compound  system  method  In(central)–O(leaving) bond length [angstrom]  unsigned wavenumber of the imaginary mode [cm⁻¹]
TS3, In-O scission of In(OH)2(H2O)-OIn(OH)2(H2O) (In2O3 cluster) by HF2⁻ + NH4⁺, aqueous  3 further explicit waters, etchant at 1 mol/L, its parts already together, a path on which the metal first binds the new group; at this point: In-O breaks  B3LYP-D4/C-PCM  2.974  104